Simulation summary

Mg3IrZn2 (P2/m), 193Ir nuclear gamma resonance (NGR) spectrum | r²SCAN | Ir isomer shift relative to Ir metal -0.18 mm/s
Mg4InGa (P4/mmm) | r²SCAN | modulus of the indium nuclear quadrupole coupling e²Qq/h 143 MHz | highest nuclear quadrupole resonance frequency of indium 23.8 MHz | main component V_zz of the EFG tensor at Ga 2.23 ×10²¹ V/m² | η of the EFG at Ga 0.00 | modulus of the gallium nuclear quadrupole coupling e²Qq/h 9.24 MHz | highest nuclear quadrupole resonance frequency of gallium 4.62 MHz
iron thioaluminate (I-42m) | r²SCAN | main component V_zz of the EFG tensor at S -6.80 ×10²¹ V/m² | η of the EFG at S 0.52 | modulus of the sulfur nuclear quadrupole coupling e²Qq/h 11.4 MHz | highest nuclear quadrupole resonance frequency of sulfur 5.96 MHz
La4YIn5 (P4/mmm) | r²SCAN | La 5d projected DOS at the Fermi level (states/eV per La atom) 0.58 | La 4f projected DOS at the Fermi level (states/eV per La atom) 0.065 | Y 4d projected DOS at the Fermi level (states/eV per Y atom) 0.44 | In 5s projected DOS at the Fermi level (states/eV per In atom) 0.042 | In 5p projected DOS at the Fermi level (states/eV per In atom) 0.20